With PET-OMat-S (machine-learned potential), we obtain for the K3In2Br5(110) surface [I4/mmm, No. 139] (9.8 Å thick film) a surface energy of 0.08 J/m².
Calculations on the YZn2Ge2(001) surface [Cmcm, No. 63] (7.9 Å thick film) with r²SCAN+SOC yield a surface energy of 1.04 J/m².
Calculations on the CsLaTe2(11-20) surface [R-3m, No. 166] (9.4 Å thick film) with SevenNet-0 (machine-learned potential) yield a surface energy of 0.37 J/m².
Calculations on the ScZrRuFe(110) surface [F-43m, No. 216] (11.1 Å thick film) with r²SCAN (remark: doubtful: it includes the strain energy of another functional's geometry) yield a surface energy of 1.94 J/m².
Calculations on the Ti4AuIn3(110) surface [P4/mmm, No. 123] (6.2 Å thick film) with r²SCAN yield a surface energy of 1.41 J/m².
With MACE-MPA-0 (machine-learned potential), we obtain for the ZrCoZn(10-10) surface [P-62m, No. 189] (11.7 Å thick film) a surface energy of 1.86 J/m².
With r²SCAN, we obtain for the Ca2PdAu(110) surface [Fm-3m, No. 225] (12.5 Å thick film) a surface energy of 0.74 J/m².
With GGA-PBEsol, we obtain for the MgPtIn(110) surface [F-43m, No. 216] (13.4 Å thick film) a surface energy of 1.03 J/m².
With r²SCAN+D3(BJ)-ATM, we obtain for the CaAgGa4(110) surface [C2/m, No. 12] (10.2 Å thick film) (remark: doubtful: the cells may differ in a second way, such as a distortion that only some of them made, so their differences needn't come from the stated change) a surface energy of 0.88 J/m².
With vdW-DF3-opt2, we obtain for the ordered GeSe0.5Te0.5(11-20) surface [R3m, No. 160] (4.1 Å thick film) (remark: doubtful: it includes the strain energy of another functional's geometry) a surface energy of 0.37 J/m².
With r²SCAN, we obtain for the Cs2NiH4(100) surface [I4/mmm, No. 139] (6.1 Å thick film) a surface energy of 0.19 J/m².
With r²SCAN+SOC, we obtain for the Bi2AsS(11-20) surface [R-3m, No. 166] (8.0 Å thick film) (remark: doubtful: it includes the strain energy of another functional's geometry) a surface energy of 0.30 J/m².
Calculations on the Ta2Co2AlSb(110) surface [I-42d, No. 122] (4.1 Å thick film) with HSE (remark: doubtful: it includes the strain energy of another functional's geometry) yield a surface energy of 2.40 J/m².
With vdW-DF-cx, we obtain for the Y3NiIn5(10-10) surface [P-62m, No. 189] (12.8 Å thick film) (remark: doubtful: it includes the strain energy of another functional's geometry) a surface energy of 1.20 J/m².
Calculations on the (11-20) surface of WRuNiSi3 [R3m] (5.8 Å film) with GGA-PBEsol yield a surface energy of 2.06 J/m².
Calculations on the (11-20) surface of Ti2CuAl4 [R3m] (4.2 Å film) with HSE12 (remark: doubtful: it includes the strain energy of another functional's geometry) yield a surface energy of 1.42 J/m².
Calculations on the (100) surface of WFePt2 [I4/mmm] (3.8 Å film) with GGA-PBEsol yield a surface energy of 2.68 J/m².
Calculations on the HfTi4C2N3(001) surface [C2/m, No. 12] (19.3 Å thick film) with TM (remark: doubtful: it includes the strain energy of another functional's geometry) yield a surface energy of 2.79 J/m².
Calculations on the ZrCoSi(100) surface [Pnma, No. 62] (6.4 Å thick film) with GGA-PBEsol yield a surface energy of 2.49 J/m².
With SevenNet-l3i5 (machine-learned potential), we obtain for the Sr2PdNiAs4(010) surface [Amm2, No. 38] (11.1 Å thick film) a surface energy of 0.60 J/m².
With HSE, we obtain for the (110) surface of Ti2Te [I4/mmm] (12.3 Å film) (remark: doubtful: it includes the strain energy of another functional's geometry) a surface energy of 1.14 J/m².
Calculations on the Ni7GaAs2(100) surface [I4/mmm, No. 139] (3.6 Å thick film) with PET-OMat-S (machine-learned potential) (remark: doubtful: the cells may differ in a second way, such as a distortion that only some of them made, so their differences needn't come from the stated change) yield a surface energy of 1.54 J/m².
With vdW-DF-C09, we obtain for the CoNi4Si10(101) surface [I4/m, No. 87] (9.1 Å thick film) (remark: doubtful: it includes the strain energy of another functional's geometry) a surface energy of 1.95 J/m².
With r²SCAN, we obtain for the BaGa4(100) surface [I4/mmm, No. 139] (9.1 Å thick film) a surface energy of 0.76 J/m².